First-principles data

compound; space group; system; functional; remark; result
adsorbate-free Ru (0001) facet; -; O atom (bonded to N) of intact adsorbed NO, coverage 0.99 × 10¹⁴ cm⁻²; r²SCAN ΔSCF on r²SCAN+rVV10 geometries; not checked against measurements; "O 1s CLS relative to O coordinated to 2 H in an isolated H2O molecule, with the pre-adsorption surface work function added -4.65 eV; initial-state O 1s CLS vs O bonded to 2 H in H2O(g), after adding Φ of the adsorbate-free surface 1.59 eV; screening contribution to the O 1s binding energy shift with respect to O bound to 2 H in gaseous H2O, with the work function of the adsorbate-free surface added -6.24 eV"
bare C54-phase TiSi2(001); -; "reaction Hf(NEtMe)4 → C12H31HfN4* + H* (by C-H scission, with further changes of bonds; Hf(NEtMe)4 = tetrakis(ethylmethylamido)hafnium), 1.57 nm² periodic slab model"; rev-vdW-DF2//r²SCAN+rVV10; "r2SCAN+rVV10 missed its lab check on barriers; includes a rearrangement of the surface; other bonds change too; the slab has a lower form"; activation energy E_a referenced to the adsorbed state 1.08 eV
α-cristobalite SiO2(101) with 4.9 F per nm²; -; "etch step (*O)SiF3 + HF(g) + H2O(g) → *OH + H2O(g) + SiF4(g) (HF breaking the last Si-O back bond, with H2O as the proton's relay; once the site has reacted with 2 HF), 1.63 nm² cell"; r²SCAN+rVV10; the saddle covers only a later part of the step; "ZPE(TS) − ZPE(adsorbed reactant) 0.03 eV; zero-point energy correction to the TS energy with respect to the isolated reactants 0.21 eV"
SiHCl* -> SiH* + Cl* on RhSi(011) with the MnP structure, Si-terminated, in the b < a < c setting; -; -; optB88-vdW//rev-vdW-DF2; the same calculation in rev-vdW-DF2 missed its lab check; activation energy from the adsorbed reactant 0.34 eV
IGZO; P2/m; Hg-on-Ga substitution, cations ordered, energetically most favourable configuration at each charge; HSE06 hybrid DFT; not checked against measurements; "lowest principal value of the force dipole tensor at defect charge q = -1, Fermi level at the top of the valence band (positive when it dilates the crystal) 11.4 eV; median eigenvalue of P_ij for q = -1 and E_F = E_v (positive = lattice expansion) 14.2 eV; largest principal value of the elastic dipole tensor in charge state -1 with the Fermi level at the VBM (positive for lattice expansion) 17.3 eV"
the gas-phase dissociative ionization e⁻ + BF(NH3) → B(NH3)⁺ + F + 2 e⁻; -; -; CCSD(T)//ωB97X-D3(BJ); not checked against measurements; thermochemical reaction threshold ΔE(0 K) 13.10 eV
Si(100)-(2×1) with two H atoms per dimer, one at each end; -; "Ir atom (in C10H14IrO4; bonded to 4 O, and to Si of the surface) of the adsorbed product of the step Si-H* + Ir(acac)3 → Si-Ir(acac)2* + Hacac, coverage 0.85 × 10¹⁴ cm⁻²"; PBEsol ΔSCF on r²SCAN+rVV10 geometries; "not checked against measurements; the product may have lower forms; less sure for a transition metal in a compound"; core-level Ir 4f7/2 binding-energy shift (relative to Ir bonded to 6 O in gaseous Ir(acac)3) -1.06 eV
am-Ga2O3; -; "Ga atom (with a share of the trapped electrons; neighbours O at 1.87 and 1.94 Å; nearest metal Ga at 2.49 Å; 3.2 Å from the defect) at interstitial H (charge -1; as a hydroxyl; nearest metals Ga at 2.4 Å, Ga at 2.4 Å, Ga at 2.8 Å, Ga at 3.2 Å and Ga at 3.4 Å)"; LAK ΔSCF on r²SCAN geometries; "not checked against measurements; a learned potential made the glass; metals trap two of the electrons, and in HSE06 such forms are almost never as stable as charge +1; includes a lasting rearrangement of the glass; without the cell's charged background, about 0.2 eV higher per unit of positive charge"; core-electron binding energy shift ΔCEBE of Ga 2p from the Ga mean in the defect-free film 0.11 eV
cyclo[CH2CHCHCH2CHCHCHCH]* → cyclo[CH2CHCHCHCHCHCHCH]* + H* on Cu(111); -; -; rev-vdW-DF2; this method missed its lab check; "activation energy from the adsorbed reactant 0.74 eV; E_TS − E(gas-phase reactant) -0.07 eV"
bare Mo(110); -; "reaction [CH2O]* + Mo(cht)(CO)3 → [CH2O]Mo(cht)(CO)2* + CO (Mo(cht)(CO)3 = tricarbonyl(cycloheptatriene)molybdenum) at a full inhibitor layer of trimethoxy(propyl)silane (bound by Si(nPr)(OMe)3 → SiC5H13O2* + CH2O* + ½ H2; 2.0 per nm²), 1.54 nm² cell, gas at 10 Pa"; transition-state theory on optB88-vdW//r²SCAN+rVV10; "not checked against measurements; a spectator ligand has slipped on or left its metal; no saddle was found; the products lie above the transition state; with estimated vibrations"; "log10(net TOF / s⁻¹) at 150 °C, without competing reactions -27.8; log10(net TOF / s⁻¹) at 250 °C, without competing reactions -22.4; log10(net TOF / s⁻¹) at 350 °C, without competing reactions -18.7"
m-HfO2(001) with 7.6 bridging OH nm⁻², after F substitution of 5.7 OH nm⁻²; -; reaction OH(surface) + HF(g) → F(surface) + H2O(g), in-plane supercell area: 1.05 nm2; RPBE//r²SCAN+rVV10; not checked against measurements; "integral reaction energy at this coverage, averaged from zero coverage -0.50 eV; average reaction energy from 3.8 per nm² to this coverage -0.39 eV"
hydroxylated m-ZrO2(-111) with 4.5 × 10¹⁴ bridging OH/cm²; -; "reaction [C4H9S]* + Ru(EtCp)2 → EtCp* + [C4H9S]Ru(EtCp)* (Ru(EtCp)2 = bis(ethylcyclopentadienyl)ruthenium) at a full inhibitor layer of butanethiol (bound by BuSH + OH* → C4H9S* + H2O; 3.0 per nm²), less one molecule per cell,, 1.33 nm² periodic slab model"; optB88-vdW//r²SCAN+rVV10; "not checked against measurements; the separated products may be too high"; reaction energy between isolated reactants and isolated products 2.77 eV